| Compound | Space group | Case | Theory | Remark | Result |
|---|---|---|---|---|---|
| monoclinic HfO<sub>2</sub> | P2<sub>1</sub>/c | As<sub>Hf</sub>, q = +1, defect density 1×10²⁰ cm⁻³, without phonon-carrier scattering | r²SCAN + T-matrix and Boltzmann transport | this method missed its lab check on dopants that give free carriers; the defect's scattering is probably a little low; the host's anharmonic force constants fit less well than usual | avg. phonon-defect scattering rate (ΔIFC only, f = 1.5 THz) 2.0 ns⁻¹; avg. phonon-defect scattering rate (ΔIFC only, f = 2 THz) 9.6 ns⁻¹; avg. phonon-defect scattering rate (ΔIFC only, f = 3 THz) 63 ns⁻¹; avg. phonon-defect scattering rate (ΔIFC only, f = 4 THz) 65 ns⁻¹; avg. phonon-defect scattering rate (ΔIFC only, f = 6 THz) 78 ns⁻¹; avg. phonon-defect scattering rate (ΔIFC only, f = 8 THz) 120 ns⁻¹ |
| amorphous oxide with a metal composition of In:Ga:Zn = 3:1:1 | - | O atom (neighbours Ga at 1.88 Å (which has 3 O), In at 2.07 Å (5 O), In at 2.10 Å (6 O); 2.94 Å from the defect) at an O vacancy (charge 0; the missing O was bonded to 2 In, 1 Ga and 1 Zn; nearest metals Ga at 1.4 Å, In at 2.0 Å, In at 2.2 Å, Zn at 2.6 Å and Ga at 3.2 Å) | HSE06 ΔSCF on r²SCAN geometries | not checked against measurements; a learned potential made the glass; it may ionize in a larger cell | O 1s chemical shift in binding energy, referenced to the average of all O sites in the defect-free film -0.40 eV |
| single W adatom on the Mo(110) surface whose outermost layer is one-quarter Pt | - | - | r²SCAN+rVV10 | not checked against measurements; the added element's arrangement is assumed | E<sub>d</sub> (hopping, easiest direction) 1.194 eV; surface exchange barrier 1.158 eV |
| amorphous Ga-Zn oxide (Ga:Zn = 1:1) | - | Zn atom (bonded to 4 O; 2.09 Å from the defect) at an O vacancy (charge 0; the missing O was bonded to 2 Ga and 1 Zn; nearest metals Ga at 1.2 Å, Ga at 1.6 Å, Zn at 2.1 Å, Zn at 2.8 Å and Ga at 3.2 Å) | r²SCAN | such values missed their lab check; a learned potential made the glass | C_Q(⁶⁷Zn) -19.7 MHz; asymmetry parameter η of the electric field gradient tensor 0.74 |
| cubic Al<sub>8</sub>SbAs<sub>7</sub> | F-43m | Rh<sub>Al</sub>, ordered alloy, 16e site, first shell of 3 As and 1 Sb atoms, mean neighbour distance 2.49 Å | r²SCAN | - | nearest-neighbour Rh–As distance, charge state +2 2.39 angstrom; off-center displacement of Rh (charge state +2) 0.08 angstrom; nearest-neighbour Rh–As distance, charge state +1 2.41 angstrom; off-center displacement of Rh (charge state +1) 0.10 angstrom; nearest-neighbour Rh–As distance, charge state -1 2.40 angstrom; off-center displacement of Rh (charge state -1) 0.24 angstrom |
| the product complex of the gas-phase protolysis Al(CH3CH(CH3)O)(CH3)2 + CH3OH → Al(CH3O)(CH3)2 + CH3CH(CH3)OH | - | singlet | ωB97X-D3(BJ) | - | Al-O internuclear distance for the bond broken in going from reactants to products 1.98 angstrom; bond order (Mayer) of the Al–O bond broken on going from reactants to products 0.47; H-O internuclear distance for the bond broken in going from reactants to products 2.16 angstrom; bond order (Mayer) of the H–O bond broken on going from reactants to products 0.03; Al–O distance (bond formed in the reaction) 1.75 angstrom; Al-O MBO (bond formed on reaction) 0.96 |
| amorphous InZnO_x (In/Zn = 2/1) | - | O atom (bonded to 3 In; 3.57 Å from the defect) at an O vacancy holding one H (charge +1; as H on metal; the missing O was bonded to 3 In and 1 Zn; nearest metals In at 2.0 Å, Zn at 2.2 Å, In at 2.2 Å, In at 2.7 Å and Zn at 3.3 Å) | r²SCAN | not checked against measurements; a learned potential made the glass; without the cell's charged background, about 0.2 eV higher per unit of positive charge; with the core hole its sign may differ | initial-state O 1s core-level binding energy shift relative to the O average in the defect-free film -0.23 eV; O 1s binding energy shift without final-state effects, relative to the same atom in the absence of the defect -0.05 eV |
| unmodified palladium (111) | - | ordered monolayer of the carboxylic acid C7H6O2 (R-COOH → RCOO* + ½ H2, R = phenyl), 5.09 × 10¹⁴ molecules/cm², 2 per cell | optB88-vdW on rev-vdW-DF2 geometries | this kind of calculation missed its lab check; r2SCAN+rVV10's magnetism here may be an artefact; such changes were mostly too negative; noisy by about 0.05 eV; without spin, though the layer may be magnetic | Φ<sub>coated</sub> − Φ<sub>uncoated</sub> -1.60 eV |
| α-cristobalite SiO<sub>2</sub>(101) slab bearing 4.9 single silanols (≡Si-OH) per square nanometer of surface | - | band of the O-H stretch of OH bonded to Ru and Si (one mode per cell) at the reacting site before the step O-Ru(EtCp)* + N2H4 → O-Ru(NHNH2)* + EtCpH (earlier: Ru(EtCp)(dmpd) binds at O-H and loses dmpd as Hdmpd; dmpd = 2,4-dimethylpentadienyl), in-plane cell area of 1.6 nm² | rev-vdW-DF2 | not checked against measurements | I<sub>IR</sub> per cell (E ⊥ surface) 5.9 km/mol |
| amorphous oxide with a metal composition of In:Ga:Zn = 3:2:1 | - | O atom (bonded to 3 In; 3.17 Å from the defect) at an O vacancy holding one H (charge -1; as H on metal; the missing O was bonded to 2 In, 1 Ga and 1 Zn; nearest metals Ga at 2.1 Å, In at 2.1 Å, Zn at 2.5 Å, In at 2.5 Å and In at 3.6 Å) | r²SCAN | not checked against measurements; a learned potential made the glass; metals trap two of the electrons, and in HSE06 such forms are almost never as stable as charge +1; includes a lasting rearrangement of the glass; without the cell's charged background, about 0.2 eV higher per unit of positive charge; with the core hole its sign may differ | initial-state O 1s core-level binding energy shift relative to the O average in the defect-free film -0.71 eV; O 1s binding energy shift without final-state effects, relative to the same atom in the absence of the defect -0.19 eV |
| ZrHF3 adsorbed on Al-terminated D023-ZrAl3(110) | - | - | RPBE//rev-vdW-DF2 | the same calculation in rev-vdW-DF2 missed its lab check | E<sub>form</sub> (ref. Zr(s), HF(g), H<sub>2</sub>(g)) -5.94 eV |
| gaseous W(OH)(SH)F4 | - | - | ωB97X-D3(BJ) | - | permanent electric dipole moment (μ) 3.34 D |
| gaseous COBr2 | - | name: carbonyl bromide | binary-encounter-Bethe (BEB) theory on G0W0 levels//ωB97X-D3(BJ) | not checked against measurements | electron ionization (EI) cross-section peak energy 71 eV |
| orthorhombic TiSi<sub>2</sub> | Cmcm | freestanding 0.78-nm-diameter nanowire oriented along the [100] direction, longitudinal transport at 300 K, one 12-atom Ti<sub>4</sub>Si<sub>8</sub> unit per period | RPBE on rescaled r²SCAN geometries | not checked against measurements | ballistic conductance G<sub>b</sub> with E<sub>F</sub> shifted by -0.2 eV 2.43 G₀; ballistic conductance G<sub>b</sub> with E<sub>F</sub> shifted by -0.1 eV 2.94 G₀; ballistic conductance G<sub>b</sub> with E<sub>F</sub> shifted by +0.1 eV 3.14 G₀; ballistic conductance G<sub>b</sub> with E<sub>F</sub> shifted by +0.2 eV 3.62 G₀ |
| metal-ferroelectric-metal stack of (111)-oriented Pca2_1 Hf<sub>0.5</sub>Zr<sub>0.5</sub>O<sub>2</sub> and Pt(111) electrodes at zero bias | - | 6 cation planes thick, ordered alloy, fcc Pt strained to fit the film, abrupt single-domain model, polarization counted from cubic fluorite, with 1 O removed for each outermost cation at its top interface, at the bottom electrode | LDA on r²SCAN+rVV10 geometries | the same calculation in r2SCAN+rVV10 missed its lab check; an electrode reconstructed; includes any change in the interface's bonding | Φ<sub>n</sub>(P away from electrode) − Φ<sub>n</sub>(P toward electrode) -0.17 eV |
| hydroxylated wurtzite ZnO(10-10), with 3.0 terminal OH, 3.0 bridging OH and 3.0 H2O per nm² | - | Ti atom (in C9H21O3Ti; bonded to 3 O, and to O of the surface) of the adsorbed product of the step O-H* + Ti(OiPr)4 → O-Ti(OiPr)3* + iPrOH, coverage 0.75 per nm² | r²SCAN ΔSCF on r²SCAN+rVV10 geometries | not checked against measurements; the product may have lower forms; less sure for a transition metal in a compound | initial-state part of the Ti 2p3/2 shift (relative to Ti bonded to 4 O in gaseous Ti(OiPr)4) -0.16 eV |
| additional indium atom in the amorphous Ni<sub>55</sub>W<sub>45</sub> matrix | - | relaxed from the largest voids, site-averaged | r²SCAN | not checked against measurements; a learned potential made the glass | insertion energy relative to bulk In 0.65 eV |
| Dy2O3 | Ia-3 | Bi on Dy's site, on the 8a site with 6 O neighbours at a mean 2.28 Å | G0W0 from r²SCAN + r²SCAN relaxation energies | spin-orbit coupling matters here, and is left out; the host's gap may be too narrow; not converged with the cell's size; not checked against measurements; 4f levels left out | E(+2/0) - E<sub>VBM</sub> 1.77 eV; E(0/−2) - E<sub>VBM</sub> 4.88 eV |
| α-Al<sub>2</sub>O<sub>3</sub> | R-3c | nearest-neighbor Y<sub>Al</sub>–Y<sub>Al</sub> pair, charge +1, spin 1/2, about C1 symmetry, nucleus: Y with 8 O at 2.07 to 3.00 Å, part of the defect, 4.12 Å from the atom with the most spin | r²SCAN on HSE06 geometries | - | Voronoi spin population of the atom 0.011 electrons |
| β-Si<sub>3</sub>N<sub>4</sub> | - | Nb<sub>Si</sub>, charge -1, spin 1, about Cs symmetry, nucleus: Nb with 5 N at 1.96 to 2.60 Å, part of the defect and with the most spin | DD-PBE0 on HSE06 geometries | transition-metal guests' couplings missed their lab check; much of the isotropic part may be the PAW potential's error; the PAW potential put a test molecule's isotropic part far off; the orbital term is left out, and may be large | A<sub>iso</sub>(⁹³Nb) -193 MHz |
| single N atom on a freestanding 1H-WS<sub>2</sub> monolayer with one S vacancy in the top surface | - | at the penetration transition state | r²SCAN+rVV10 | a lower path may be missing | ΔE<sub>def</sub> of the membrane 3.95 eV; total magnetic moment 1 Bohr magnetons |
| gas-phase formation of Hf(NH<sub>2</sub>)<sub>4</sub> and HCl from Hf(NH<sub>2</sub>)<sub>3</sub>Cl and NH<sub>3</sub> by protonolysis | - | - | collision-limit rate theory on PW6B95-D3(BJ)//ωB97X-D3(BJ) | the same calculation in ωB97M-V missed its lab check on rates; no saddle was found, and the real rate may be far lower | upper bound on log10(k<sub>∞</sub>/cm³ molecule⁻¹ s⁻¹) at 100 °C -25.0; upper bound on log10(k<sub>∞</sub>/cm³ molecule⁻¹ s⁻¹) at 200 °C -21.6; upper bound on log10(k<sub>∞</sub>/cm³ molecule⁻¹ s⁻¹) at 300 °C -19.3; upper bound on log10(k<sub>∞</sub>/cm³ molecule⁻¹ s⁻¹) at 400 °C -17.7 |
| the reactant complex of the gas-phase ligand exchange Sc(C2H5)Br2 + Zn(C2H5)2 → Sc(C2H5)2Br + Zn(C2H5)Br | - | singlet | ωB97X-D3(BJ) | - | Zn–Br distance (bond formed in the reaction) 2.76 angstrom; Zn-Br MBO (bond formed on reaction) 0.22 |
| gas-phase dissociation CoH(iPr-amd) → Co(iPr-amd) + H | - | iPr-amd: N,N'-diisopropylacetamidinato | ωB97M-V//ωB97X-D3(BJ) | not checked against measurements | 0 K bond dissociation energy 3.10 eV |